DFT results

Compound, Symmetry, System, Functional, Result
MoSiP2S, P3m1, temperature: 300, Boltzmann equation in r2SCAN+rVV10, "average lattice thermal conductivity at 300 K (r2SCAN+rVV10) 51.1 W/m-K; lowest principal lattice thermal conductivity at 300 K from the phonon Boltzmann equation with r2SCAN force constants 3.80 W/m-K; ratio of maximum to minimum directional lattice thermal conductivity at 300 K from the Boltzmann transport equation with the r2SCAN functional 19.66; mean ratio of phonon line width to phonon frequency at 300 K (DFT-BTE, r2SCAN) 0.20 %; r2SCAN BTE coherent share of κ_lat at 300 K 0.00 %"
zinc blende GeC, F-43m, temperature: 300, Boltzmann equation in r2SCAN+rVV10, "average lattice thermal conductivity at 300 K (r2SCAN+rVV10) 275.3 W/m-K; lowest principal lattice thermal conductivity at 300 K from the phonon Boltzmann equation with r2SCAN force constants 275.27 W/m-K; ratio of maximum to minimum directional lattice thermal conductivity at 300 K from the Boltzmann transport equation with the r2SCAN functional 1.00; mean ratio of phonon line width to phonon frequency at 300 K (DFT-BTE, r2SCAN) 0.10 %; r2SCAN BTE coherent share of κ_lat at 300 K 1.00 %"
IrAsS, R3m, temperature: 300, Boltzmann equation in r2SCAN+D4, "average lattice thermal conductivity at 300 K (r2SCAN+rVV10) 53.0 W/m-K; lowest principal lattice thermal conductivity at 300 K from the phonon Boltzmann equation with r2SCAN force constants 35.33 W/m-K; ratio of maximum to minimum directional lattice thermal conductivity at 300 K from the Boltzmann transport equation with the r2SCAN functional 1.76; mean ratio of phonon line width to phonon frequency at 300 K (DFT-BTE, r2SCAN) 0.32 %; r2SCAN BTE coherent share of κ_lat at 300 K 0.10 %"
ordered CdGe0.5Si0.5P2, I-4, temperature: 300, Boltzmann equation in r2SCAN+rVV10, "average lattice thermal conductivity at 300 K (r2SCAN+rVV10) 12.9 W/m-K; lowest principal lattice thermal conductivity at 300 K from the phonon Boltzmann equation with r2SCAN force constants 12.04 W/m-K; ratio of maximum to minimum directional lattice thermal conductivity at 300 K from the Boltzmann transport equation with the r2SCAN functional 1.10; mean ratio of phonon line width to phonon frequency at 300 K (DFT-BTE, r2SCAN) 0.88 %; r2SCAN BTE coherent share of κ_lat at 300 K 0.43 %"
ordered BeSe0.8S0.2, R3m, temperature: 300, Boltzmann equation in r2SCAN+rVV10, "average lattice thermal conductivity at 300 K (r2SCAN+rVV10) 59.8 W/m-K; lowest principal lattice thermal conductivity at 300 K from the phonon Boltzmann equation with r2SCAN force constants 30.17 W/m-K; ratio of maximum to minimum directional lattice thermal conductivity at 300 K from the Boltzmann transport equation with the r2SCAN functional 2.47; mean ratio of phonon line width to phonon frequency at 300 K (DFT-BTE, r2SCAN) 0.24 %"
Cs3VTe4, Pnma, temperature: 300, Boltzmann equation in r2SCAN+rVV10, "average lattice thermal conductivity at 300 K (r2SCAN+rVV10) 0.18 W/m-K; lowest principal lattice thermal conductivity at 300 K from the phonon Boltzmann equation with r2SCAN force constants 0.16 W/m-K; ratio of maximum to minimum directional lattice thermal conductivity at 300 K from the Boltzmann transport equation with the r2SCAN functional 1.25; mean ratio of phonon line width to phonon frequency at 300 K (DFT-BTE, r2SCAN) 7.00 %; r2SCAN BTE coherent share of κ_lat at 300 K 60.32 %"
ordered Ge0.25Si0.75S2, P-4, temperature: 300, Boltzmann equation in r2SCAN+rVV10, "average lattice thermal conductivity at 300 K (r2SCAN+rVV10) 9 W/m-K; lowest principal lattice thermal conductivity at 300 K from the phonon Boltzmann equation with r2SCAN force constants 8.22 W/m-K; ratio of maximum to minimum directional lattice thermal conductivity at 300 K from the Boltzmann transport equation with the r2SCAN functional 1.27; mean ratio of phonon line width to phonon frequency at 300 K (DFT-BTE, r2SCAN) 0.60 %; r2SCAN BTE coherent share of κ_lat at 300 K 1.00 %"
WMoS4, Pmma, temperature: 300, Boltzmann equation in r2SCAN+rVV10, "average lattice thermal conductivity at 300 K (r2SCAN+rVV10) 59.8 W/m-K; lowest principal lattice thermal conductivity at 300 K from the phonon Boltzmann equation with r2SCAN force constants 3.09 W/m-K; ratio of maximum to minimum directional lattice thermal conductivity at 300 K from the Boltzmann transport equation with the r2SCAN functional 32.94; mean ratio of phonon line width to phonon frequency at 300 K (DFT-BTE, r2SCAN) 0.20 %; r2SCAN BTE coherent share of κ_lat at 300 K 0.00 %"